DFT results

subsurface interstitial Cl under the Si-terminated hexagonal MoSi₂(10-11) surface, Cl coverage of 1.4 atoms/nm², most favorable site at most 2.15 Å beneath the surface by rev-vdW-DF2 (remark: metastable, as a structure with a displaced host atom lies over 1 eV lower) -> smallest of the three chlorine vibration frequencies in the rigid-lattice approximation 250 cm-1, median of the three chlorine vibration frequencies in the rigid-lattice approximation 316 cm-1, largest of the three chlorine vibration frequencies in the rigid-lattice approximation 396 cm-1